Simulation summary

Compound, Space group, Method, Remark, RPBE energy barrier for dissociative chemisorption of N2(g) [eV], Activation barrier E_a for N2(ads) dissociation calculated with the RPBE functional [eV], RPBE transition-state energy for N2 dissociation [eV]
LaZnGa(101) slab, Pnma, RPBE, "on (101), nearest to Ga and Zn", 0.91, 1.15, 0.91